Simulation summary

* V_O defect in amorphous In-Ga-Zn oxide, In/Ga/Zn = 1/1/2, structure 4, 162 atoms per cell: HISS + transition-state theory with r2SCAN prefactors (remark: a learned potential made the glass; not checked against measurements; corrected for the glass's own relaxation) log10 diffusion coefficient (cm²/s) of the defect with charge +2 at T = 100 °C -16.8, log10 diffusion coefficient (cm²/s) of the defect with charge +2 at T = 200 °C -13.8, log10 diffusion coefficient (cm²/s) of the defect with charge +2 at T = 300 °C -11.8, log10 diffusion coefficient (cm²/s) of the defect with charge +2 at T = 400 °C -10.5
* elementary step CCCHCHCCC* + * → CCHCHCC* + C2* on Ru(0001): optB88-vdW//rev-vdW-DF2 (remark: not checked against measurements) ΔEr (each adsorbed species calculated separately) -0.05 eV
* amorphous mixed oxide of indium, gallium and zinc in the atomic proportions 2:1:3, O atom (bonded to 1 In, 1 Ga and 2 Zn; 3.53 Å from the defect) at an O vacancy (charge 0; the missing O was bonded to 1 In, 1 Ga and 2 Zn; nearest metals Zn at 1.7 Å, In at 1.7 Å, Ga at 2.0 Å, Zn at 2.4 Å and Zn at 3.5 Å): r²SCAN (remark: such values missed their lab check; a learned potential made the glass; it may ionize in a larger cell; includes a lasting rearrangement of the glass) ¹⁷O NMR quadrupolar coupling parameter C_Q 3.43 MHz, ηQ 0.28
* Ga2O3 in the amorphous phase, O atom (neighbours Ga at 1.86 Å (which has 5 O), Ga at 1.90 Å (5 O), Ga at 1.91 Å (4 O)), defect-free, melt-quenched sample 1, broadened by 1 eV, energy scale aligned to the experimental peak of ZnO: r2SCAN with half a core hole (remark: such values missed their lab check; a learned potential made the glass) oxygen K-edge XAS onset (0.25 Mb cross-section threshold) 533.02 eV, E_centroid (O K-edge XAS, 528–548 eV) 539.70 eV, O K-edge NEXAFS peak position (1st of 3) 534.8 eV, hν at the 2nd of 3 O K-edge absorption maxima 537.9 eV, energy of the 3rd of 3 absorption maxima at the oxygen K edge 542.6 eV
* H/Ge(110) (H-capped everywhere but the reacting site), band of the As-H stretch of AsH2 bonded to Ge (2 modes per cell) at the reacting site after the step AsH3(g) → AsH2* + H* (at two bonded surface atoms (bare Ge and bare Ge)), slab model with a cell area of 1.4 nm²: r2SCAN+rVV10 (remark: the product may have lower forms) intensity-weighted band centre (harmonic) 2191 cm^-1, ν_anh (Morse estimate) 2114 cm^-1, harmonic vibrational frequency upon H-to-D isotopic substitution 1560 cm^-1
* hydrogenated amorphous silicon carbon nitride (SiCN:H) with 21 at.% H (model composition Si46N32C26H28), reaction Si-H + H2O → Si-OH + H2 of one molecule with one Si-H bond, cleavage of one 1.49 Å bond chosen for a low-lying transition state, between an attacked Si bonded to 1 H, 1 N and 2 C and a leaving H bonded to 1 Si: rev-vdW-DF2 on r2SCAN+rVV10 geometries (remark: barely checked against measurements; the glass is a bond-switching model; other bonds change too; this glass's gap and easiest reactions may be those of defects; probably about 0.2 eV too low, to judge by coupled cluster on molecules) barrier height ΔE‡ relative to the infinitely separated molecule and glass 0.94 eV, E_act with respect to the molecule's most favorable state next to the bond 1.78 eV
* reaction ZrI4* → ZrI3* + I* on Si-terminated ZrSi2(021) (axes c < a < b): r2SCAN+rVV10//rev-vdW-DF2 (remark: this method puts whole depositions too far uphill) ΔEr (each adsorbed species calculated separately) -0.93 eV
* gold in place of an tungsten atom in amorphous WN, averaged over the different sites: r²SCAN (remark: not checked against measurements; a learned potential made the glass) energy of substitution with Au and W chemical potentials taken from the bulk elements 2.42 eV
* bare (110) face of molybdenum, reaction MoCl5 → MoCl4* + Cl* at a full inhibitor layer of hexanethiol (bound by HexSH → C6H13* + S* + ½ H2; 2.6 per nm²), 1.54 nm² surface unit cell, gas-phase pressure of 10 Pa: transition-state theory on rev-vdW-DF2//r2SCAN+rVV10 (remark: not checked against measurements; an upper limit; the inhibitors move aside, over an unknown barrier; with estimated vibrations) log10 of the reactive sticking coefficient at 400 °C 0.0
* aqueous half-reaction [Ce(C2O4)(H2O)6]²⁺ + e⁻ ⇌ [Ce(C2O4)(H2O)6]⁺, ligand, in any protonation state: oxalate: LC-ωPBE-D3(BJ)/SMD//B3LYP-D4 with no outer waters and a literature proton hydration energy (remark: the same calculation in ωB97M-V/SMD missed its lab check; the method's mean absolute error on like measurements is 0.44 V) standard reduction potential vs. SHE 2.47 V
* 2H-aluminium nitride, Ga replacing Al (Ga_Al), defect charge q = 0, n_def = 1 × 10^20 cm^-3, orientation-averaged: HSE06 (partly with r2SCAN force constants) + T-matrix and Boltzmann transport (remark: the same calculation in r2SCAN missed its lab check) κ_lat at room temperature with boundary scattering (L = 20 nm) 30.7 W/(m·K), κ_lat at room temperature with boundary scattering (L = 100 nm) 66.2 W/(m·K), κ_lat at room temperature with boundary scattering (L = 1000 nm) 114 W/(m·K)
* Zn(CH3)2 + OH → Zn(CH2)(CH3) + H2O (abstraction, gas phase): ωB97M-V//ωB97X-D3(BJ) heat of reaction ΔH at 298 K -70.3 kJ/mol, ΔG_rxn (100 °C, 1 bar) -75.2 kJ/mol, ΔG_rxn (200 °C, 1 bar) -76.6 kJ/mol, ΔG_rxn (300 °C, 1 bar) -78.0 kJ/mol, ΔG_rxn (400 °C, 1 bar) -79.4 kJ/mol
* bare (110) face of tungsten, reaction WCl5 → WCl4* + Cl* at a full inhibitor layer of aniline (bound by aniline → C6H6N* + ½ H2; 2.0 per nm²), 1.48 nm² surface unit cell, gas-phase pressure of 10 Pa: transition-state theory on optB88-vdW//r2SCAN+rVV10 (remark: not checked against measurements; from a constrained structure, not a true saddle; the inhibitors move aside, over an unknown barrier; with estimated vibrations) activation energy for reaction out of the adsorbed state from the Arrhenius equation at 400 °C 0.57 eV, log10 k_fwd (k_fwd in s⁻¹, adsorbed reactant) at 400 °C 9.0, log10 of the backward rate constant (s⁻¹) at 400 °C 6.5, log₁₀ of the forward reaction rate per surface site (s⁻¹) at 400 °C, back reaction ignored 4.0
* the reaction Ir(CH2CHCH2)(CO)3* → Ir(CH2CCH2)(CO)3* + H* on Ir(211): rev-vdW-DF2 (remark: this method missed its lab check; it probably has a faster way to split) activation barrier relative to the adsorbed reactant 0.04 eV, ETS − E(gas-phase reactant) -3.94 eV
* InIrLi2 [F-43m], geometry optimized at the r²SCAN level: HSE06 average Fermi velocity 10.1 ×10⁵ m/s
* bare (111) face of copper, reaction Hf(NMe2)4 → C8H23HfN4* + H* (by C-H scission; Hf(NMe2)4 = tetrakis(dimethylamido)hafnium) at a full inhibitor layer of 3-hexyne (bound by hexyne → C6H9* + ½ H2; 2.7 per nm²), less one molecule per cell,, 1.48 nm² periodic slab model: optB88-vdW//r2SCAN+rVV10 (remark: not checked against measurements; the inhibitors move aside, over an unknown barrier) reaction energy from the separated reactants to the adsorbed products -0.12 eV